HSE06 hybrid DFT run on elemental silicon (Si), Se–Se complex (SeSi–SeSi), charge +1, spin 1/2, about D3d symmetry, nucleus: Si with 4 Si at 2.35 to 2.36 Å, 4.45 Å from the atom with the most spin, mean of 6 alike (remark: probably depends on the cell's size; sensitive to the k-mesh; rough, as it's sensitive to the k-mesh; the isotropic part lacks core polarization) finished: smallest-magnitude principal value of the ²⁹Si hyperfine tensor = -9.23 MHz, median-magnitude eigenvalue of A(²⁹Si) = -9.37 MHz, ²⁹Si principal hyperfine coupling constant of largest magnitude = -9.39 MHz
HSE06 hybrid DFT run on 4H-carborundum, B–Mg complex (BC–MgSi), 4H polytype, charge -2, spin 1/2, on the quasi-cubic site of C and the quasi-cubic site of Si, about C3v symmetry, nucleus: Si with 1 B at 1.89 Å and 3 C at 1.89 to 1.92 Å, 1.89 Å from the atom with the most spin, mean of 3 alike (remark: the isotropic part lacks core polarization) finished: smallest-magnitude principal value of the ²⁹Si hyperfine tensor = 26.6 MHz, median-magnitude eigenvalue of A(²⁹Si) = 28.9 MHz, ²⁹Si principal hyperfine coupling constant of largest magnitude = 32.2 MHz
HSE06 hybrid DFT run on α-quartz SiO2 [P3221], Sn on Si's site next to interstitial Li, charge 0, spin 1/2, about C1 symmetry, nucleus: Si with 4 O at 1.59 to 1.62 Å, 3.22 Å from the atom with the most spin (remark: the isotropic part lacks core polarization) finished: smallest-magnitude principal value of the ²⁹Si hyperfine tensor = -4.24 MHz, median-magnitude eigenvalue of A(²⁹Si) = -4.49 MHz, ²⁹Si principal hyperfine coupling constant of largest magnitude = -8.40 MHz
HSE06 hybrid DFT run on zircon-type ZrSiO4, La–La complex (LaZr–LaZr), charge -1, spin 1/2, about Cs symmetry, nucleus: Si with 4 O at 1.60 to 1.62 Å, 1.62 Å from the atom with the most spin (remark: the isotropic part lacks core polarization) finished: smallest-magnitude principal value of the ²⁹Si hyperfine tensor = 23.4 MHz, median-magnitude eigenvalue of A(²⁹Si) = 24.7 MHz, ²⁹Si principal hyperfine coupling constant of largest magnitude = 25.3 MHz
HSE06 hybrid DFT run on beta-trisilicon tetranitride, Ag-for-Si substitution (AgSi), charge -2, spin 1/2, about Cs symmetry, nucleus: Si with 4 N at 1.66 to 1.75 Å, 3.13 Å from the atom with the most spin (remark: the isotropic part lacks core polarization) finished: smallest-magnitude principal value of the ²⁹Si hyperfine tensor = 10.4 MHz, median-magnitude eigenvalue of A(²⁹Si) = 14.2 MHz, ²⁹Si principal hyperfine coupling constant of largest magnitude = 14.8 MHz
HSE06 hybrid DFT run on zinc-blende SiGe [F-43m, cubic], B–F complex (B_Si–F_i), an ordered alloy, charge -1, spin 1/2, about C3v symmetry, nucleus: Si with 4 Ge at 2.40 to 2.41 Å, 5.97 Å from the atom with the most spin, mean of 6 alike (remark: this charge is never the stable one; probably depends on the cell's size; the isotropic part lacks core polarization) finished: smallest-magnitude principal value of the ²⁹Si hyperfine tensor = -10.4 MHz, median-magnitude eigenvalue of A(²⁹Si) = -10.8 MHz, ²⁹Si principal hyperfine coupling constant of largest magnitude = -12.1 MHz
HSE06 hybrid DFT run on hafnium(IV) silicate (HfSiO4) [I41/amd, tetragonal], Al–Ti complex (AlSi–TiHf), charge +1, spin 1, about C1 symmetry, nucleus: Si with 4 O at 1.60 to 1.65 Å, 3.47 Å from the atom with the most spin (remark: the isotropic part lacks core polarization) finished: smallest-magnitude principal value of the ²⁹Si hyperfine tensor = 6.98 MHz, median-magnitude eigenvalue of A(²⁹Si) = 7.19 MHz, ²⁹Si principal hyperfine coupling constant of largest magnitude = 7.92 MHz
HSE06 hybrid DFT run on α-aluminum(III) oxide, C–Si complex (CO–SiAl), charge 0, spin 1/2, about C1 symmetry, nucleus: Si with 5 O at 1.79 to 1.99 Å and 1 C at 1.80 Å, part of the defect, 1.8 Å from the atom with the most spin (remark: the isotropic part lacks core polarization) finished: smallest-magnitude principal value of the ²⁹Si hyperfine tensor = 40.6 MHz, median-magnitude eigenvalue of A(²⁹Si) = 46.0 MHz, ²⁹Si principal hyperfine coupling constant of largest magnitude = 46.7 MHz